Computed values

- a-SiO2 with OH coverage of 4.1 nm⁻², Cl atom (in Cl2Ge; bonded to Ge; one of 2 alike) of the adsorbed product of the step O-H* + O-GeCl3* → (O)2GeCl2* + HCl (earlier: GeCl4 binds at O-H and loses Cl as HCl), adsorption density 0.69 nm⁻²: HSE06 ΔSCF on r2SCAN+rVV10 geometries (remark: its lab check passed, but had no case like this; one small patch, and a learned potential made the glass; the surface is metastable, as it has a lower form; the product may have lower forms) Cl 2p3/2 core-level binding energy (CLBE, from the surface's pre-adsorption vacuum level, aligned to one measured peak) 205.88 eV
- (111)-oriented TiN with one NH on every N site of the next growth layer, Cl atom (bonded to B; accepting 2 H bonds from N; one of 3 alike) of intact adsorbed BCl3, adsorption density 1.08 nm⁻²: PBEsol ΔSCF on r2SCAN+rVV10 geometries (remark: its lab check passed, but had no case like this; an idealized termination) Cl 2p3/2 BE (vs. EF, one-point calibration to experiment) 199.11 eV
- bare (-111) surface of monoclinic HfO2, Cl atom (in CH3Cl2Si; bonded to Si, and to Hf of the surface; one of 2 alike) of reacted SiMeCl3 (split into CH3Cl2Si (on Hf and O) and Cl (on Hf)), adsorption density 0.76 nm⁻²: r2SCAN ΔSCF on r2SCAN+rVV10 geometries (remark: its lab check passed, but had no case like this; other products may be lower) Cl 2p3/2 core-level binding energy (CLBE, from the surface's pre-adsorption vacuum level, aligned to one measured peak) 205.58 eV
- Si0.5Ge0.5(100), with OH on each dimer's Si and H on its Ge, on alternate sides of the row, Cl atom (in Cl3Ti; bonded to Ti; accepting an H bond from O; one of 3 alike) of the adsorbed product of the step O-H* + TiCl4 → O-TiCl3* + HCl, coverage 0.82 per nm²: r2SCAN ΔSCF on r2SCAN+rVV10 geometries (remark: its lab check passed, but had no case like this; one random arrangement of the alloy; the product may have lower forms; less sure, as electrons probably drifted into a level that the hole pulls down) Cl 2p3/2 core-level binding energy (CLBE, from the surface's pre-adsorption vacuum level, aligned to one measured peak) 203.86 eV
- bare (001) surface of monoclinic ZrO2, Cl atom (in ClMoO2; bonded to Mo) of reacted MoO2Cl2 (split into ClMoO2 (on O and Zr) and Cl (on Zr)), adsorption density 0.93 nm⁻²: r2SCAN ΔSCF on r2SCAN+rVV10 geometries (remark: its lab check passed, but had no case like this; the surface is metastable, as it has a lower form; other products may be lower) Cl 2p3/2 core-level binding energy (CLBE, from the surface's pre-adsorption vacuum level, aligned to one measured peak) 204.80 eV
- clean Cu2O(111), Cl atom (in ClH2Si; bonded to Si, and to Cu of the surface) of reacted SiH2Cl2 (split into ClH2Si (on Cu and O) and Cl (on Cu)), adsorption density 0.81 nm⁻²: r2SCAN ΔSCF on r2SCAN+rVV10 geometries (remark: its lab check passed, but had no case like this; another termination may be more stable; the surface is metastable, as it has a lower form; includes a rearrangement of the slab; other products may be lower) Cl 2p3/2 core-level binding energy (CLBE, from the surface's pre-adsorption vacuum level, aligned to one measured peak) 205.35 eV
- clean β-Si3N4(0001) surface, Cl atom (in Cl3Si; bonded to Si; one of 3 alike) of the adsorbed product of the step SiCl3* → SiCl2* + Cl* (earlier: Si2Cl6 dissociates at its bond to SiCl3; SiCl3 = trichlorosilyl), adsorption density 0.67 nm⁻²: r2SCAN ΔSCF on r2SCAN+rVV10 geometries (remark: its lab check passed, but had no case like this; the surface is metastable, as it has a lower form; the product may have lower forms) Cl 2p3/2 core-level binding energy (CLBE, from the surface's pre-adsorption vacuum level, aligned to one measured peak) 204.57 eV